HfGeSi2O8 (Cmm2); AM05; mean electron mass: 0.40 m_e
InAlO₃ (R3c, No. 161), +4.5% (0001) biaxial strain, out-of-plane dimension fixed; PBE+D3; mean electron mass: 0.22 m_e
Hf3ZrO8 (P-4m2), -1.2% biaxial strain in the (001) plane; DFT (LDA); mean electron mass: 0.92 m_e
ordered Na₀.₅Li₀.₅S (P3m1, No. 156), +1% (0001) biaxial strain; PBEsol+D3; mean electron mass: 0.57 m_e
ZrSiC₂ (P6₃mc, No. 186), -0.75% (0001) biaxial strain; DFT (LDA); mean electron mass: 0.47 m_e
ordered Ba₀.₅Sr₀.₅ZrO₃ (Pmm2, No. 25); DFT (r2SCAN); mean electron mass: 0.60 m_e
rubidium iodide (Pm3̄m, No. 221), same cell size and shape as CsI; GLLB-SC; mean electron mass: 0.36 m_e; vs lab value: unstrained RbI (Fm-3m): electron mass 0.72 m_e (polaron mass, cyclotron resonance)
Cd₆Se₅Te (Cm, No. 8), -0.8% (100) biaxial strain; DFT-PBEsol; mean electron mass: 0.07 m_e